DFT-PBEsol predicts that the band of the N-H stretch of hydrogen-bonded NH2 bonded to Al (one mode per cell) at the reacting site after the step N-H* + SiMe3(NMe2) → N-SiMe3* + HNMe2 on saturated AlN(10$\bar{1}$0) with one Al–NH$_{2}$ bond per topmost Al and one N–H bond per topmost N (cell area 0.9 nm²) (remark: the product may have lower forms) has a harmonic wavenumber of 3308 cm-1.

r²SCAN+rVV10 gives ZrCl4 adsorbed on a full inhibitor layer of (dimethylamino)trimethylsilane (bound by SiMe3(NMe2) + H* → SiC3H9* + C2H7N; 2.8 per nm²), less one molecule per cell, on amorphous SiO$_{2}$ with 4.1×10¹⁴ OH/cm² (1.45 nm² supercell) (remark: one patch of a glass that a learned potential made; the slab has a lower form) a shortest distance from the molecule's Zr to the surface's O of 2.39 Å, a height of the precursor's Zr above the undisturbed layer's top heavy atom of -0.4 Å and a net Bader charge of the adsorbed molecule of -0.05 e.

harmonic transition-state theory on optB88-vdW//rev-vdW-DF2 predicts that the carbon-depositing step CH$_{2}$C* → CH$_{2}$* + C* on mixed aluminum/scandium-terminated Al$_{3}$Sc(111) (remark: the same calculation in rev-vdW-DF2 missed its lab check on barriers) has a log10 of the forward rate constant in s⁻¹ (200 °C) of -3.7, a log10 of the forward rate constant in s⁻¹ (300 °C) of -0.7 and a log10 of the forward rate constant in s⁻¹ (400 °C) of 1.3.

B2GP-PLYP-D3(BJ)//ωB97X-D3(BJ) predicts that the gas-phase dissociative electron attachment e⁻ + SnMe(vinyl) → SnMe + C2H3⁻ (remark: not checked against measurements) has a thermochemical threshold energy at 0 K of 2.22 eV.

LC-ωPBE-D3(BJ)/SMD//B3LYP-D4 predicts that OH⁻-induced splitting of GeH(SiH$_{3}$)$_{2}$-SiH$_{3}$ (SiGe model cluster) at its Ge–Si bond under aqueous conditions (extra explicit H2O: 3, etchant: 1 mol/L, pathway: direct, no adduct) (remark: this method missed its lab check) has a Gibbs energy of the reactant complex relative to the separated reactants (25 °C) of 30.9 kJ/mol, a Gibbs energy of the intermediate relative to the separated reactants (with the bond broken and a new group on the center, 25 °C) of 130.9 kJ/mol, a Gibbs energy of the second transition state relative to the separated reactants (H transfer, 25 °C) of 138.7 kJ/mol and a Gibbs energy of the product complex relative to the separated reactants (25 °C) of 43.8 kJ/mol.

hybrid DFT (HSE06) predicts that vacant O site near the boundary between non-crystalline SiO$_{2}$ and non-crystalline InGaZnO$_{4}$ (model 2) (3.2 Å into the amorphous InGaZnO4 from interface 1, total charge +2, reaction: H in the O vacancy + H on a nearby anion → the vacancy + H2) (remark: one path at one site in one model; may include a change elsewhere in the stack; the products have a lower arrangement; the end differs between HSE06 and r2SCAN; not checked against measurements) has a reverse barrier of 0.07 eV and a reaction energy (final less initial state) of 1.32 eV.

ωB97M-V/SMD//B3LYP-D4 predicts that HF$_{2}$⁻-induced splitting of GeCl$_{3}$-OGeH$_{3}$ (GeO$_{2}$ model cluster) at its Ge–O bond under aqueous conditions (extra explicit waters: 3, etchant: 1 M, mechanism: associative) (remark: this method missed its lab check; no saddle was found, so a constrained structure stands in for it) has a Gibbs energy of the first transition state relative to the separated reactants (Ge-F forms, 25 °C) of 39.1 kJ/mol.

DFT (r2SCAN) predicts that a Ti$_{i}$ center in titanium disilicide (TiSi$_{2}$) (Cmcm, #63) (remark: not checked against measurements; its lowest form is Ti on Si's site plus Si interstitial; a lower path may exist; uses lower magnetic states in which it wasn't relaxed) has a migration volume (along c) of 3.7 Å³, a Vineyard attempt frequency (along c) of 19 THz and a magnitude of the saddle's imaginary frequency (along c) of 4.4 THz.

r²SCAN + transition-state theory gives H_i defect in amorphous In-Ga-Zn oxide, cation ratio In:Ga:Zn = 1:3:2 (S6 (168-atom structural model)) (remark: a learned potential made the glass; the activation energy is too high, to judge by measurements) a log10 of the defect's diffusivity in cm²/s (charge +1, at 100 °C) of -16.2, a log10 of the defect's diffusivity in cm²/s (charge +1, at 200 °C) of -12.9, a log10 of the defect's diffusivity in cm²/s (charge +1, at 300 °C) of -10.7 and a log10 of the defect's diffusivity in cm²/s (charge +1, at 400 °C) of -9.2.

ωB97M-V//ωB97X-D3(BJ) predicts that the gas-phase release of a singly charged hydrogen cation from NH$_{2}$Br⁺ to form NHBr (remark: not checked against measurements) has a dissociation energy at 0 K of 8.10 eV.

harmonic transition-state theory on rev-vdW-DF2 predicts that the reaction SiClI* → SiI* + Cl* on Ru/Si-terminated CsCl-type RuSi(110) (remark: this method missed its lab check on barriers) has a log10 of the forward rate constant in s⁻¹ (200 °C) of 7.0, a log10 of the forward rate constant in s⁻¹ (300 °C) of 7.9, a log10 of the forward rate constant in s⁻¹ (400 °C) of 8.6 and a log10 of the backward rate constant in s⁻¹ (300 °C, per site at unit coverages) of 11.1.

r²SCAN+rVV10 gives monoclinic P21/c HfO$_{2}$ with 6.25% cation-site Sc doping and 1.56% of O sites vacant for charge compensation (in-plane lattice fixed to the polar phase's (111) plane at +2% biaxial strain, most stable orientation of this phase, one Hf$_{30}$Sc$_{2}$O$_{63}$ special quasirandom structure) a volume per cation site of 33.16 Å³ and a mean in-plane stress (positive if tensile) of -2.8 GPa.

r²SCAN+rVV10 on r²SCAN geometries predicts that one impact of a neutral 50 eV Ar atom on bare monoclinic HfO2(-111) (incident along the normal, aimed at a point 0.1 Å from the highest Hf atom, on a line that passes 1.69 Å from O at the top and 0.10 Å from Hf 0.9 Å below the top, slab at 0 K, at the moment of the greatest force on the projectile) (remark: not checked against measurements; the pseudopotentials make the closest collision's repulsion too high; one trajectory, not a mean) has a potential energy (relative to the slab at rest and the projectile far away) of 41.19 eV.

ωB97M-V//ωB97X-D3(BJ) predicts that the gas-phase reaction of IrH(CO)$_{3}$ with H$_{2}$ giving the oxidative-addition product IrH$_{3}$(CO)$_{3}$ (remark: this method missed its lab check on transition metals' reaction enthalpies) has a reaction enthalpy at 298 K of -92.0 kJ/mol, a Gibbs energy of reaction at 100 °C and 1 bar of -42.5 kJ/mol, a Gibbs energy of reaction at 200 °C and 1 bar of -28.9 kJ/mol, a Gibbs energy of reaction at 300 °C and 1 bar of -15.2 kJ/mol and a Gibbs energy of reaction at 400 °C and 1 bar of -1.4 kJ/mol.

transition-state theory on RPBE with r²SCAN+rVV10's prefactor predicts that a single W adatom on one layer of pseudomorphic Au on W(110) (remark: not checked against measurements; the adatom is metastable, as it's lower once it enters or rearranges the surface; functionals disagree on its spin; the added element's arrangement is assumed; the prefactor is assumed, and may be tenfold off) has a rate per path of exchange with a surface atom (25 °C) of 1.2e+10 s⁻¹ and a rate per path of exchange with a surface atom (100 °C) of 3.4e+10 s⁻¹.

ωB97M-V//ωB97X-D3(BJ) predicts that the gas-phase dissociation TiCp(OH)⁺ → TiCp⁺ + OH (remark: not checked against measurements) has a dissociation energy at 0 K of 4.85 eV.

ωB97M-V//ωB97X-D3(BJ) predicts that the gas-phase ion-pair formation e⁻ + PMe2(NCO) → PMe(NCO)⁺ + CH3⁻ + e⁻ (remark: not checked against measurements) has a thermochemical threshold energy at 0 K of 10.74 eV.

r²SCAN+rVV10 gives a regular Ga-O bond near the interface of amorphous Al2O3 on amorphous In3GaZn2O8 (0.4 Å into the amorphous Al2O3 from interface 1, total charge 0, reaction: Ga-O + H2 → Ga-H + H-O) (remark: one path at one site in one model; not checked against measurements) a forward barrier of 1.43 eV, a reverse barrier of 0.17 eV and a reaction energy (final less initial state) of 1.26 eV.

DFT (r2SCAN) predicts that an In atom (bonded to 5 O; 2.85 Å from the defect) at an O vacancy holding two H (charge +2; as one H on metal and a hydroxyl; the missing O was bonded to 2 In, 1 Ga and 1 Zn; nearest metals In at 2.1 Å, Zn at 2.2 Å, In at 2.2 Å, Ga at 2.4 Å and Ga at 3.7 Å) in amorphous InGaZnO_x (In/Ga/Zn molar ratio 10/1/1) (remark: such values missed their lab check, which had only other elements; a learned potential made the glass) has a quadrupole coupling C_Q of ¹¹⁵In of -217 MHz and a field-gradient asymmetry η of 0.64.

r²SCAN with HSE06 band edges + a polaron self-interaction correction gives an Y$_{Sn}$ center in rutile tin(IV) oxide (remark: less sure for a partly filled d or f shell; the host's gap may be too narrow; this method missed its lab check) a transition level above valence band (0/-1) of 0.87 eV and a transition level below conduction band (0/-1) of 1.98 eV.

r²SCAN+rVV10//rev-vdW-DF2 gives the reaction RuOF4(g) + 1/2 chd(g) → Ru(s) + 1/3 C6H6(g) + CF2O(g) + 2 HF(g) (chd: 1,3-cyclohexadiene) (remark: this method missed its lab check, putting depositions too far uphill) an electronic reaction energy of -3.15 eV, a reaction free energy with each gas at 1 bar (200 °C) of -4.39 eV, a reaction free energy with each gas at 1 bar (300 °C) of -4.64 eV and a reaction free energy with each gas at 1 bar (400 °C) of -4.88 eV.

PBEsol (partly with r²SCAN force constants) + T-matrix and Boltzmann transport predicts that an O$_{Si}$ center in diamond cubic elemental silicon (q = -1, S = 1/2, O displaced into an interstitial-vacancy-like configuration, defect density 1e20 cm⁻³, without electron-phonon scattering) (remark: the same calculation in r2SCAN missed its lab check on dopants that give free carriers; leaves out scattering by the defect's spin or reorientation; from a small supercell, whose images affect the defect strongly; rough, as an atom is too loosely held to be harmonic; sensitive to a small gap between the defect's levels) has a mean phonon-defect scattering rate (1 THz) of 0.97 ns⁻¹, a mean phonon-defect scattering rate (1.5 THz) of 8.6 ns⁻¹, a mean phonon-defect scattering rate (2 THz) of 110 ns⁻¹, a mean phonon-defect scattering rate (3 THz) of 170 ns⁻¹, a mean phonon-defect scattering rate (4 THz) of 120 ns⁻¹ and a mean phonon-defect scattering rate (6 THz) of 140 ns⁻¹.

rev-vdW-DF2 predicts that an adatom of Au on free-standing monolayer 2H-MoS2 (remark: not checked against measurements) has a binding energy of the free neutral atom to the sheet (positive if bound) of 0.91 eV.

harmonic transition-state theory on r²SCAN+rVV10//rev-vdW-DF2 gives the reaction AlH(CH3)2Cl* + CoCl* → AlH(CH3)Cl* + Co(CH3)Cl* on Al/Co-terminated CoAl(110) (remark: the same calculation in rev-vdW-DF2 missed its lab check on barriers; the energy of spin polarization is rev-vdW-DF2's; only an estimate, as no saddle converged; the slab's lower magnetic state isn't used; further bonds break past the saddle) a log10 of the backward rate constant in s⁻¹ (300 °C, per site at unit coverages) of 4.7.

transition-state theory on rev-vdW-DF2//r²SCAN+rVV10 gives the reaction [C6H5N]H* + MoO2Cl2 → [C6H5N]MoO2Cl* + HCl at a full inhibitor layer of aniline (bound by aniline → C6H6N* + ½ H2; 2.0 per nm²) on bare Co(0001) (1.47 nm² cell, gas at 10 Pa) (remark: not checked against measurements; from a constrained structure, not a true saddle; with estimated vibrations) a Arrhenius activation energy of the reaction from the adsorbed state (400 °C) of 0.76 eV, a log10 of the rate constant of the reaction from the adsorbed state in s⁻¹ (400 °C) of 7.5, a log10 of the reverse rate constant in s⁻¹ (400 °C) of 6.0 and a log10 of the reaction probability per collision (400 °C) of -0.6.

scalar-relativistic MP2 gives an isolated neutral F–Te atom pair (head-on impact, CM-frame energies, lowest electronic state obtained) (remark: not checked against measurements) a distance of closest approach (at 1 eV) of 1.489 Å, a distance of closest approach (at 3 eV) of 1.437 Å, a distance of closest approach (at 10 eV) of 1.322 Å, a distance of closest approach (at 30 eV) of 1.162 Å, a distance of closest approach (at 100 eV) of 0.944 Å and a distance of closest approach (at 300 eV) of 0.710 Å.

ωB97M-V without VV10//ωB97X-D3(BJ) predicts that gaseous Si(nPr) (name: propylsilicon) has a dipole moment of 1.25 D.

harmonic transition-state theory on rev-vdW-DF2 predicts that breakdown of IrH(CO)$_{4}$ already adsorbed on iridium (111) into IrH(CO)$_{3}$* and CO* (remark: this method missed its lab check on barriers; it probably has a faster way to split; no saddle, as the path falls straight to the products; a reactant or product has no intact minimum) has a log10 of the backward rate constant in s⁻¹ (300 °C, per site at unit coverages) of 2.1.

hybrid DFT (HSE06) gives a Rh$_{i}$ center in β-trisilicon tetranitride (overall spin moment 1 μB when the defect charge is 0, 0 μB when it is -1) a transition level above valence band (0/-1) of 3.87 eV and a transition level below conduction band (0/-1) of 1.90 eV.

hybrid DFT (HSE06) predicts that L12 Rh$_{3}$Nb (remark: not checked against measurements) has a product ρλ of resistivity and mean free path (constant mean free path) of 10.7 ×10⁻¹⁶ Ω m².

one-shot HSE06 on r²SCAN+rVV10 orbitals and geometries predicts that a slab model of the antipolar orthorhombic Pbca ZrO$_{2}$ (100) surface (free-standing, 6 cation layers) (indices in the a, b, c = 10.1, 5.3, 5.1 Å setting, adsorbate-free) (remark: not checked against measurements; the k-mesh can miss a band edge) has an ionisation energy (mean of both faces) of 8.13 eV, an electron affinity (mean of both faces) of 2.86 eV and a calculated band gap (counting any surface states) of 5.27 eV.

r²SCAN+rVV10 predicts that one Kr atom on free-standing monolayer h-BN with a four-atom hole (one N and its three neighbours) whose 6 rim atoms are replaced by O (at the saddle point for passage through the sheet) has a distance from the sheet's mid-plane of 0.07 Å, a lateral distance from the defect's centre of 0.04 Å, a Bader charge of Kr of 0.02 e, a shortest distance from the guest Kr to the sheet's O of 2.69 Å, a widening of the opening (mean in-plane move of the nearest atoms away from the guest) of 0.09 Å and a largest displacement of an atom of the sheet of 0.71 Å.